DFT results

Compound & Method & Result \\
\hline
NV⁻ in 3C-SiC with side Ge at (+0.8, +0.8, 0)% strain & VASP (PBE) & zero-field splitting D 1649 MHz; contact coupling a of ¹³C at C1 50.6 MHz; dipolar coupling b of ¹³C at C1 22.1 MHz \\
NV⁻ center in diamond & our DFT code (PBE, 216 sites) & zero-field splitting D 2320 MHz; rhombic splitting E 0.196 MHz; contact coupling a of ¹³C at C1 119 MHz; dipolar coupling b of ¹³C at C1 26.3 MHz \\